Calculated properties

When Nb2CuZn3 (P63/mmc) is calculated with HSE06, the electronic DOS in a window of about ±0.4 eV centered on the Fermi energy is 0.645 states/eV per atom. We ran LDA on a neutral Se-on-Ta antisite (next to 6 Se) in WTaSe₃Te (P3m1, trigonal) (36-atom host supercell, chemical potentials taken from the elemental phases) (remark: doubtful: it includes the strain energy of another functional's geometry) and found that its formation enthalpy is 3.21 eV. When the (110) facet of ZnCuLaMg (F-43m, cubic) (thickness t = 12.2 Å) is calculated with LDA, the WF is 3.17 eV. When ordered Mg₂PdGa₀.₅Al₀.₅ (P-6m2, hexagonal) is calculated with PET-OMAD-S (machine-learned potential), the G_VRH is 39.86 GPa, the VRH-averaged elastic modulus E is 102.1 GPa, the elastic stiffness c11 is 148.4 GPa, the elastic stiffness c12 is 72.99 GPa, the elastic stiffness c13 is 38.13 GPa and the elastic stiffness c33 is 118.1 GPa. When a Bi dopant on a Pt site (site 2 of 2) in Pt₃HfS₈ (C2/m, monoclinic) (1 out of 9) is calculated with r2SCAN (remark: doubtful: it includes the strain energy of another functional's geometry), the substitution energy is 1.19 eV. We ran r2SCAN on a neutral Au vacancy in Ga₂Au₃Ba (P6/mmm, hexagonal) (36-atom host supercell, chemical potentials taken from the elemental phases) and found that its formation enthalpy is 0.72 eV. We ran LDA on ordered InAs₀.₅Sb₀.₅ (I-42d, tetragonal) and found that its E_form is -0.14 eV/atom. When a neutral Ni interstitial in CaNiCu4 (P-6m2) (36-atom cell) is calculated with HSE06, the electronic DOS in a window of about ±0.4 eV centered on the Fermi energy is 0.253 states/eV per atom.